First-principles data

reaction SiHCl3* → SiCl3* + H* on Si-terminated TaSi2(10-12) precovered with 7.9 CH3O per nm², slab cell with a surface area of 1.53 nm²; RPBE//rev-vdW-DF2 (remark: the layer has a lower arrangement that the search missed; the surface itself rearranges; counts from the reactant's rearranged layer; the search may have missed a lower arrangement of the layer; may include a further rebuilding of the surface; the barrier may be too low, as DFT didn't follow the whole path); E_TS relative to the gas-phase reactant 1.26 eV
MoOCl4* → MoCl4* + O* on Mo(110) precovered with 7.1 CH3/nm², slab cell with a surface area of 1.12 nm²; r²SCAN+rVV10//rev-vdW-DF2 (remark: the same calculation in rev-vdW-DF2 missed its lab check on clean surfaces' barriers; the barrier may be too high, as the path starts above the reactants' lowest state; the layer rearranges into a higher form than its reference, and a lower one may exist; any barrier to entering the layer is left out); E_TS relative to the gas-phase reactant -2.84 eV
decomposition of SiBr3N(CH3)2* into SiBr2N(CH3)2* and Br* over the Mo/Si-terminated (110) facet of MoSi2 in its tetragonal phase; rev-vdW-DF2 (remark: this method missed its lab check; further bonds break past the saddle); E_TS relative to the gas-phase reactant -2.13 eV
HCOOH* → CHOH* + O* on Ru(10-15) with 1.2 chd per nm², 1.69 nm² cell, chd: 1,3-cyclohexadiene; RPBE//rev-vdW-DF2 (remark: any barrier to entering the layer is left out); E_TS relative to the gas-phase reactant 0.38 eV
the reaction SiH2I2* → SiH2I* + I* on Ni/Si-terminated NiSi(111) precovered with 7.8 Ni per nm², 1.16 nm² cell; optB88-vdW//rev-vdW-DF2 (remark: the same calculation in rev-vdW-DF2 missed its lab check on clean surfaces' barriers; the path may rise further; only an estimate, as no saddle converged; further bonds break past the saddle); E_TS relative to the gas-phase reactant -3.64 eV
reaction TaI5* → TaI4* + I* on Al-terminated Al3Ta(110) precovered with 3.6 CH3CH(CH2)CH3 per nm², slab cell with a surface area of 1.4 nm²; r²SCAN+rVV10//rev-vdW-DF2 (remark: the same calculation in rev-vdW-DF2 missed its lab check on clean surfaces' barriers; the layer rearranges into a higher form than its reference, and a lower one may exist; any barrier to entering the layer is left out; the top lies below the separated reactants or products); E_TS relative to the gas-phase reactant -0.67 eV
F transfer to the surface (MoF6* → MoF5* + F*) on the Si-terminated Mo3Si(110) slab with a preadsorbed I layer of 5.2 atoms nm⁻², slab cell with a surface area of 1.35 nm²; RPBE//rev-vdW-DF2 (remark: any barrier to entering the layer is left out); E_TS relative to the gas-phase reactant -0.21 eV
reaction Cu(hfac)(cod)* → Cu(cyclo[CH2CH2CHCHCH2CHCHCH])(hfac)* + H* on Al-terminated θ-CuAl2(001) precovered with 15.9 Al per nm², 1.83 nm² cell, cod: 1,5-cyclooctadiene, hfac: hexafluoroacetylacetonate; r²SCAN+rVV10//rev-vdW-DF2 (remark: the same calculation in rev-vdW-DF2 missed its lab check on clean surfaces' barriers); E_TS relative to the gas-phase reactant -1.43 eV; ΔE_a,app (covered − clean), with gas-phase reference states 0.34 eV
reaction Co(iPr-dad)2* → Co(CH3CH(CH3)NCHCNCH(CH3)CH3)(iPr-dad)* + H* on Co/Si-terminated CoSi(100) precovered with 1.9 N(CH3)2 per nm², 1.56 nm² cell, iPr-dad: 1,4-diisopropyl-1,4-diazabutadiene; r²SCAN+rVV10//rev-vdW-DF2 (remark: the same calculation in rev-vdW-DF2 missed its lab check on clean surfaces' barriers; the energy of spin polarization is rev-vdW-DF2's; any barrier to entering the layer is left out; the slab's lower magnetic state isn't used); E_TS relative to the gas-phase reactant -0.60 eV
the reaction CH3CH2OH* → CH3CHOH* + H* on Ir(111) precovered with 2.9 PF3 per nm², 1.03 nm² cell; RPBE//rev-vdW-DF2 (remark: any barrier to entering the layer is left out); E_TS relative to the gas-phase reactant 0.85 eV
the reaction N2H4* → NH2NH* + H* on Rh(211) precovered with 1.7 acac per nm², 1.78 nm² cell, acac: acetylacetonate; RPBE//rev-vdW-DF2 (remark: any barrier to entering the layer is left out); E_TS relative to the gas-phase reactant 0.13 eV
reaction Co(iPr-dad)2* → Co(CH3CH(CH3)NCHCNCH(CH3)CH3)(iPr-dad)* + H* on Si-terminated CoSi2(111) precovered with 6.1 Co per nm², 1.49 nm² cell, iPr-dad: 1,4-diisopropyl-1,4-diazabutadiene; RPBE//rev-vdW-DF2; E_TS relative to the gas-phase reactant 0.43 eV
reaction Al(C2H5)3* → Al(C2H5)2* + C2H5* on Al/Ir-terminated IrAl(110) precovered with 9.8 F per nm², slab cell with a surface area of 1.02 nm²; rev-vdW-DF2 (remark: this method missed its lab check on clean surfaces' barriers; the layer has a lower arrangement that the search missed; the saddle has no imaginary mode on a rigid slab; the surface itself rearranges; the search may have missed a lower arrangement of the layer; may include a further rebuilding of the surface; any barrier to entering the layer is left out); E_TS relative to the gas-phase reactant -2.33 eV
reaction Si2Cl6* → SiCl2SiCl3* + Cl* on Si-terminated NbSi2(10-12) precovered with 3.3 N(CH3)2 per nm², slab cell with a surface area of 1.53 nm²; optB88-vdW//rev-vdW-DF2 (remark: the same calculation in rev-vdW-DF2 missed its lab check on clean surfaces' barriers; the layer rearranges into a higher form than its reference, and a lower one may exist; the search may have missed a lower arrangement of the layer; getting through the layer probably has a higher barrier); E_TS relative to the gas-phase reactant -0.73 eV
the reaction WO2Cl2* → WO2Cl* + Cl* on Si-terminated tetragonal WSi2(112) precovered with 4.0 N(CH3)2 per nm², 1.24 nm² cell; RPBE//rev-vdW-DF2 (remark: the saddle has no imaginary mode on a rigid slab; the surface itself rearranges; the layer rearranges into a higher form than its reference, and a lower one may exist; any barrier to entering the layer is left out); E_TS relative to the gas-phase reactant 2.01 eV
the reaction SiH2I2* → SiH2I* + I* on Ru/Si-terminated CsCl-type RuSi(110) precovered with 12.3 F per nm², 0.97 nm² cell; rev-vdW-DF2 (remark: this method missed its lab check on clean surfaces' barriers; the layer has a lower arrangement that the search missed; the surface itself rearranges; counts from the reactant's rearranged layer; the top may be too high, as its layer is in a higher form than the reactant's; may include a further rebuilding of the surface; only an estimate, as no saddle converged; further bonds break past the saddle); E_TS relative to the gas-phase reactant 0.88 eV
the reaction SiH2I2* → SiH2I* + I* on Si-terminated MnP-type RhSi(011) (axes b < a < c) precovered with 10.1 F per nm², 1.58 nm² cell; RPBE//rev-vdW-DF2 (remark: the layer has a lower arrangement that the search missed; the barrier may be too high, as the path starts above the reactants' lowest state; the surface itself rearranges; counts from the reactant's rearranged layer; the top may be too high, as its layer is in a higher form than the reactant's; may include a further rebuilding of the surface); E_TS relative to the gas-phase reactant 3.99 eV
the reaction RuCp2* → Ru(cyclo[CCHCHCHCH])(Cp)* + H* on Al-terminated RuAl(100) precovered with 14.9 Al per nm², 1.61 nm² cell; optB88-vdW//rev-vdW-DF2 (remark: the same calculation in rev-vdW-DF2 missed its lab check on clean surfaces' barriers; the layer is metastable; DFT didn't follow the whole path); E_TS relative to the gas-phase reactant 0.23 eV
reaction SiH3N(CH3)2* → N(CH3)2* + SiH3* on Si-terminated PtSi(011) (axes b < a < c) precovered with 3.8 CH2CHCH2 per nm², slab cell with a surface area of 1.58 nm²; r²SCAN+rVV10//rev-vdW-DF2 (remark: the same calculation in rev-vdW-DF2 missed its lab check on clean surfaces' barriers; any barrier to entering the layer is left out); E_TS relative to the gas-phase reactant -0.20 eV
the reaction Sc(MeCp)3* → Sc(cyclo[C(CH2)CHCHCHCH])(MeCp)2* + H* on Al/Sc-terminated Al3Sc(111) precovered with 2.0 (MeCp) per nm², 2.03 nm² cell; r²SCAN+rVV10//rev-vdW-DF2 (remark: the same calculation in rev-vdW-DF2 missed its lab check on clean surfaces' barriers; the surface itself rearranges; any barrier to entering the layer is left out); E_TS relative to the gas-phase reactant 0.01 eV
bromine transfer from adsorbed SiBr3I to the Si-terminated HfSi(210) surface (b < c < a setting) to form adsorbed SiBr2I; RPBE//rev-vdW-DF2 (remark: a lower path, on which other bonds change too, may exist; the barrier may be too low, as DFT didn't follow the whole path; it probably has a faster way to split); E_TS relative to the gas-phase reactant -0.89 eV
reaction H2* → 2 H* on Al-terminated γ-TiAl(110) precovered with 11.0 Cl per nm², slab cell with a surface area of 1.37 nm²; optB88-vdW//rev-vdW-DF2 (remark: the same calculation in rev-vdW-DF2 missed its lab check on clean surfaces' barriers; the layer has a lower arrangement that the search missed; the barrier may be too high, as the path starts above the reactants' lowest state; the surface itself rearranges; counts from the reactant's rearranged layer; the top may be too high, as its layer is in a higher form than the reactant's; may include a further rebuilding of the surface; the layer is metastable; the saddle is mainly another motion than the bond's breaking); E_TS relative to the gas-phase reactant 1.69 eV
reaction AlCpI2* → AlI2* + (Cp)* on Al-terminated NiAl(100); r²SCAN+rVV10//rev-vdW-DF2 (remark: the same calculation in rev-vdW-DF2 missed its lab check; the top lies below the separated reactants or products); E_TS relative to the gas-phase reactant -3.49 eV